Calculated properties

| Compound | Symmetry | Case | Theory | ΔE_sub [eV] |
|---|---|---|---|---|
| IrBa2O4 | No. 139 | Ca_Ba center, sublattice concentration 1/10 | HSE | 0.2 |